Simulation summary

crystal & system & theory & remark & 3D migration barrier [eV] \\
\hline
3C-SiC & V$_{Si}$-mediated As$_{Si}$ diffusion, singly positive & HSE06 & In r2SCAN the search met a form with two or more host atoms on other elements' sites, 2.7 eV under the path's top; The program warned of excitonic_instability at the lowest form or on the highest hop, so an electronic state may not be the lowest; At the highest saddle the closed shell isn't the lowest electronic state; If the spin changes on the way, to 2 unpaired electrons, the barrier in r2SCAN could be as low as 5.59 eV; If the spin changes on the way, to 2 unpaired electrons, the barrier in HSE06 could be as low as 6.25 eV; this method missed its lab check & 6.99 \\